Computed values

At the r2SCAN level, the Vac_Sr⁰ defect in Sr₂BN₂F (space group Pnma, No. 62) (4c site (0.18, 0.25, 0.52), under Sr-rich conditions) shows a defect formation energy of 6.65 eV.

At the r2SCAN level, a neutral Co vacancy in Co2FeGa (space group Fm-3m) (Co-rich) shows a defect formation energy of 1.30 eV.

At the r2SCAN level, the Vac_O⁰ defect in In₆Ba₁₁O₃ (space group I4/mcm, No. 140) (8e site (0.25, 0.25, 0.25), under O-rich conditions) shows a defect formation energy of 5.94 eV.

At the r2SCAN level, the Vac_N⁰ defect in Ga₈As₇N (space group F4̄3m, No. 216) (nitrogen-rich environment) shows a defect formation energy of 1.52 eV.

At the r2SCAN level, the Vac_Ni⁰ defect in Ga₅Ni₆Mg (space group Cmmm, No. 65) (4l Wyckoff site, x = 0, y = 0.5, z = 0.27, nickel-rich) shows a defect formation energy of 0.24 eV.

According to r2SCAN, the Vac_Cu⁰ defect in IrCuCa₃O₆ (space group C2/c, No. 15) (copper-rich environment) has a defect formation energy of 0.54 eV.

At the r2SCAN level, the Vac_O⁰ defect in tetragonal Cu₃YBa₂O₆ (Wyckoff position 4i (0, 0.5, 0.12), O-rich limit) shows a defect formation energy of 2.89 eV.

According to r2SCAN, the Vac_Ti⁰ defect in RhTiSi (space group Pnma, No. 62) (titanium-rich environment) has a defect formation energy of 3.34 eV.

At the r2SCAN level, a neutral Ga vacancy in InGa7O12 (space group P-1) (site 2i at 0.42 0.41 0.79, Ga-rich) shows a defect formation energy of 9.18 eV.

According to r2SCAN, the Vac_As⁰ defect in zinc-blende AlAs (arsenic-rich environment) has a defect formation energy of 4.80 eV.

According to r2SCAN+U, a neutral Ni vacancy in LaNiO3 (space group R-3c) (Ni-rich) has a defect formation energy of 3.93 eV.

According to r2SCAN+rVV10, a neutral Se vacancy in Ta2NiSe7 (space group C2/m) (site 4i at 0.07 0 0.29, Se-rich) has a defect formation energy of 0.84 eV.